Computed values

Compound & Space group & Case & Theory & Remark & Electron affinity [eV] & experiment \\
\hline
Ga$_2$Al$_3$AsSb$_4$(100) slab & Imm2, no. 44 & 6.5 Å film & LDA & - & 4.83 & - \\
AlN & F-43m & (110) surface, 9.3 Å film & HSE06@PBE & - & 2.65 & AlN (wurtzite, P63mc): electron affinity 1.9 eV (298 K) \\
BaAlSiH(11$\bar{2}$0) slab & P3m1, no. 156 & 10.8 Å film & PBE & - & 3.21 & - \\
InGaSe$_2$ & P3m1, no. 156 & sheet, 1 layer & HSE06@PBE & doubtful & 3.96 & - \\
K$_2$Au$_2$GeSe$_4$(010) slab & Fddd, no. 70 & 14.0 Å film & PBE & - & 3.73 & - \\
Zn$_3$S$_2$Se(11$\bar{2}$0) slab & P3m1, no. 156 & 7.7 Å film & PBE & - & 3.58 & - \\
Ga3P2As & I-4m2 & (100) surface, 3.9 Å film & PBE & - & 3.37 & - \\
wurtzite gallium arsenide(10$\bar{1}$0) slab & - & 3.4 Å film & RPBE+D3 & - & 3.16 & GaAs (cubic, F-43m): electron affinity 4.07 eV \\
MgHgSeTe & P3m1 & (11-20) surface, 8.9 Å film & PBE & - & 4.31 & - \\
ZnBi(010) slab & Pbca, no. 61 & 4.1 Å film & PBE & - & 3.49 & - \\
TiSnS$_4$(110) slab & Imma, no. 74 & 5.0 Å film & PBEsol & - & 5.31 & - \\
As2S3 & - & sheet & PBEsol & - & 3.45 & - \\
In$_2$Al$_2$N$_3$P(010) slab & Cm, no. 8 & 8.8 Å film & r²SCAN & - & 4.26 & - \\
Ga$_2$Al$_3$As$_4$Sb(11$\bar{2}$0) slab & R3m, no. 160 & 6.2 Å film & PBE & - & 4.84 & - \\
ScInAl2N4 & Imma & (110) surface, 10.8 Å film & PBE & - & 2.66 & - \\
θ-aluminum oxide(110) slab & - & 8.6 Å film & PBE+D3(BJ) & - & 3.17 & Al2O3 (phase not stated): electron affinity 1.92 eV \\